First-principles data

With GGA-PBEsol, we obtain for Hf4Ni4Al2SbAs in I-4 (remark: doubtful) a mean electron effective mass of 0.54 m_e. With rSCAN, we obtain for Pd4Zr3P2As2 in I-42m, no. 121 a mean electron effective mass of 0.51 m_e.